Simulation summary

tetragonal HoNi2Si3 (I4/mmm) was studied in r2SCAN, for the best-conducting or the mean polarisation (remark: above a zero of ε1 at 1.53 eV that is too damped to count), where its lowest plasmon energy (best-conducting or mean polarization) equals 17.98 eV. hexagonal Ba3(BO3)As (P63/mmc) was studied in derived from AMSET without the carriers' screening of phonons (r2SCAN's bands fitted to HSE06's, with spin-orbit coupling), and from the phonons' Boltzmann equation (r2SCAN+rVV10), where its p-type zT_max at 900 K with κ_lat extrapolated from 300 K equals 0.618. Within r²SCAN, tetragonal Li4IrO4 (I4/m) is found to have a formation energy per atom of -1.7 eV atom⁻¹. Within Boltzmann equation in PBEsol, MgZrO3 (R3c) (temperature: 300) is found to have a mean κL at 300 K (BTE, PBEsol) of 9.70 W/(m K), a PBEsol Boltzmann-transport lattice thermal conductivity κl along the lowest-κ direction at 300 K of 9.42 W/(m K), a κL,max/κL,min at 300 K from the PBEsol phonon BTE of 1.09, a phonon ⟨Γ/ω⟩ at 300 K (PBEsol, BTE) of 1.66 % and a relative contribution of phonon coherences to the lattice thermal conductivity at 300 K (BTE, PBEsol) of 3.90 %.